crystal  space group  case  theory  remark  result
HfSSe  No. 164  random alloy  DFT-HSE06  -  computed fundamental gap including spin–orbit effects 1.43 eV; computed min. direct E_g (sampled k-points) 2.48 eV; computed band gap bowing parameter 0.19 eV
Bi3STe2  No. 164  -  r²SCAN+rVV10  -  computed fundamental gap including spin–orbit effects 0.06 eV
Pb0.756Ca0.244Se  No. 225  random alloy  DFT-HSE06  -  computed fundamental gap including spin–orbit effects 1.08 eV
Hf2CuSb3  P-4m2  -  DFT-r2SCAN  -  computed fundamental gap including spin–orbit effects 0.00 eV
C3Ta2Ti2  No. 12  -  DFT-r2SCAN  -  computed fundamental gap including spin–orbit effects 0.00 eV
SrSi0.5Ge0.5O3  C2/c  random alloy  DFT-HSE06  -  computed fundamental gap including spin–orbit effects 5.63 eV; computed direct band gap 5.75 eV; computed band gap bowing parameter 0.88 eV
BeSSe (63.1% Se)  No. 216  random alloy  DFT-HSE06  -  computed fundamental gap including spin–orbit effects 3.49 eV; computed band gap bowing parameter 0.48 eV
SrZr0.125Hf0.875O3  Pnma  random alloy  DFT-HSE06  -  computed fundamental gap including spin–orbit effects 5.82 eV; computed direct band gap 5.88 eV; computed band gap bowing parameter 0.36 eV
ZnSnSb0.5P1.5  I-42d  random alloy  DFT-HSE06  -  computed fundamental gap including spin–orbit effects 1.01 eV; computed band gap bowing parameter 1.79 eV; bowing parameter with spin-orbit coupling 1.95 eV
C3Cr2Hf2  No. 12  -  DFT-r2SCAN  -  computed fundamental gap including spin–orbit effects 0.00 eV
Sr3Si0.375Ge0.625O  No. 62  random alloy  DFT-HSE06  -  computed fundamental gap including spin–orbit effects 0.68 eV; computed band gap bowing parameter 0.06 eV
MoSe0.733Te1.267  P63/mmc  random alloy  DFT-HSE06  -  computed fundamental gap including spin–orbit effects 1.28 eV; computed direct band gap 1.53 eV; computed band gap bowing parameter -0.06 eV
As2S2.25Se0.75  No. 14  random alloy  DFT-HSE06  -  computed fundamental gap including spin–orbit effects 2.48 eV; computed direct band gap 2.76 eV; computed band gap bowing parameter 0.27 eV
Ga1.25Sb0.75O3  C2/m  random alloy  DFT-HSE06  The cell didn't keep the structure that is given, since its atoms moved up to 1.7 Å from their sites, so its values are those of a distorted form  computed fundamental gap including spin–orbit effects 3.16 eV
Cu2ZnSi0.25Ge0.75S4  Pmn21  random alloy  DFT-HSE06  -  computed fundamental gap including spin–orbit effects 1.93 eV; computed band gap bowing parameter 0.38 eV
ZnCdTe (50% Zn)  No. 186  random alloy  DFT-HSE06  -  computed fundamental gap including spin–orbit effects 1.62 eV; computed band gap bowing parameter 0.35 eV